| formula | space group | system | functional | ΔH$_{f}$ (E$_{F}$ = E$_{VBM}$ + E$_{g}$/2) [eV] |
|---|---|---|---|---|
| Tb2Ti2O5S2 | I4/mmm | Al on Ti's site, in the growth that favours it most | r²SCAN with HSE06 band edges | 0.51 |
| AgBi$_{4}$F$_{13}$ | #82 | $\mathrm{Zr_{Bi}}$ center, at the chemical potential limit most favorable to the defect | r²SCAN with HSE06 band edges | 1.16 |